* AlN:Bi (P63mc, [Bi] = 1.3×10²¹ cm⁻³, 2.78% of N sites), neutral dopants arranged periodically, fixed undoped r2SCAN cell, without spin-orbit interaction: r2SCAN (remark: not checked against measurements) calculated mean position of the Bi p gap level above E_VBM 1.93 eV, calculated lower bound of the Bi p defect band in the gap, referenced to the VB edge 1.68 eV, calculated top of the in-gap Bi p band, measured from the valence band maximum 2.33 eV, Bi p gap-state occupancy 100 %, Bi site projection of the Bi p impurity level in the gap 44 %